{"formula": "CdTl2GePo4", "sg": "I-42m", "xc": "r2SCAN+rVV10", "elastic tensor component C11 [GPa]": 35.1, "elastic tensor component C12 [GPa]": 21.8, "elastic tensor component C13 [GPa]": 18.9, "elastic tensor component C33 [GPa]": 52.5, "elastic tensor component C44 [GPa]": 14.5, "elastic tensor component C66 [GPa]": 13.6}
{"formula": "K4TlNp3Se8", "sg": "R-3m", "xc": "r2SCAN+rVV10", "Np spin moment magnitude (with SOC) [μB]": 3.21}
{"formula": "Ti2PtGa2", "sg": "P4/mbm", "xc": "r²SCAN", "interband contribution to ε2 at 3 eV": 16, "interband contribution to ε2 at 5 eV": 8.1}
{"formula": "MgInCrS4", "sg": "Imma", "xc": "r²SCAN", "Mg–S nearest-neighbor distance [Å]": 2.43, "Cr–S nearest-neighbor distance [Å]": 2.44, "In–S nearest-neighbor distance [Å]": 2.59}